DFT results

DFT-r2SCAN run on ScCo2P2 in P4/nmm finished: Sc-3d N(EF) per eV per Sc atom = 0.54, Co-3d N(EF) per eV per Co atom = 0.56, P-3p N(EF) per eV per P atom = 0.19
r2SCAN+rVV10 run on La3Te2S2 in C2/m finished: intraband plasma frequency = 2.13 eV, vF,rms = 3.74 ×10⁵ m/s, λ × ρ0 = 42.4 ×10⁻¹⁶ Ω m², lowest plasma frequency ωp = 1.60 eV, largest principal plasma frequency = 2.59 eV, ρλ product along the best axis = 30.3 ×10⁻¹⁶ Ω m²
r2SCAN+rVV10 run on orthorhombic CaCeCuSe₃ in #63 finished: electron band mass = 1.00 m_0
DFT-HSE06 run on tetragonal CuMgInF₆ in #102 finished: calculated band gap Eg = 1.63 eV